Computed values

formula  symmetry  method  remark  density of states N(E) averaged over approximately EF ± 0.2 eV [states/eV per atom]
Mg2InAl2  P2/m  LDA  doubtful  0.374